| compound | symmetry | functional | result |
|---|---|---|---|
| CeBeH5 | Imm2 | r2SCAN | product of resistivity and electron mean free path along the least favourable axis 138 ×10⁻¹⁶ Ω m²; transport spin polarization -8 % |
| Ag1 Au4 Zn5 | P4/mmm | r2SCAN | E_form -0.2 eV atom⁻¹ |
| Al2 Ga1 Mg1 Zn1 | I4mm | r2SCAN | E_form -0.1 eV atom⁻¹ |
| Ba5Ga2Bi5 | C2/m | r²SCAN+rVV10 | mean Bader atomic volume of barium 30.3 Å³; mean Bader atomic volume of gallium 25.8 Å³; mean Bader atomic volume of bismuth 48.2 Å³ |
| Mn1 Ru2 Ta1 | P4/mmm | r2SCAN | minimum Mn–Ru interatomic distance 2.67 Å; minimum Ta–Ru interatomic distance 2.67 Å |
| Pr2(C2O4)3·6H2O | P2_1/c | r²SCAN+rVV10 shifted to the HSE06 gap | RI at 589 nm (along b) 1.56; principal refractive index at 589 nm (axis inclined 13° to c) 1.60; index of refraction at 21° to the a-axis for a wavelength of 589 nm 1.68 |
| Ge1 K1 Te3 | P-1 | r²SCAN+rVV10 | calculated smallest same-k valence-to-conduction gap with SOC 0.94 eV |
| La2CoNi2 | Immm | r2SCAN | bulk modulus K 71 GPa |
| Nb1 O4 Zr1 | I4_1md | r2SCAN | net magnetization 0.2 μB per atom |
| Cu2 K2 Pu1 Se4 | C2/m | r²SCAN+rVV10 | electron effective mass 5.60 m_e |
| Br4 Cs2 I2 Nb1 | I4/mmm | r²SCAN+rVV10 | electron effective mass 1.90 m_e |
| Cr1 Hf1 P1 | P-62m | r2SCAN | bulk modulus K 166 GPa |